DFT results

With HSE06 hybrid DFT, we obtain for Ba2Ca2ZnCu [Pm] (on the lattice of Ba2Ca2ZnCd) a DOS within ~0.2 eV of E_F of 0.807 states/eV per atom.
With HSE06 hybrid DFT, we obtain for monoclinic Ga3AlN2As2 [No. 6] ((001) plane strained biaxially by +1%) a DOS within ~0.2 eV of E_F of 0.009 states/eV per atom.
With r2SCAN+rVV10, we obtain for trigonal HfSnPtTe6 [No. 156] (under 4.5 GPa) a DOS within ~0.2 eV of E_F of 0.356 states/eV per atom.
With DFT (PBEsol), we obtain for rhombohedral RuPt2AgCu4 [No. 166] (under biaxial strain of +1.5% in the (11-20) plane, other dimensions fixed) a DOS within ~0.2 eV of E_F of 0.732 states/eV per atom, a spin polarisation of the electronic states near the Fermi level of -27.19 %, a maximum local spin moment of 1.365 Bohr magnetons and an average in-plane normal stress (+ tensile, − compressive) of 6.200 GPa.